When a vacancy of O next to interstitial H in HfO2 (Pca21) (charge -1, at a 4-fold site of O, C1 symmetry) is calculated with DFT-r2SCAN, the mean distance from H to 2 Hf neighbours (for the defect's H) is 1.943 Å and the net spin moment is 0 μB.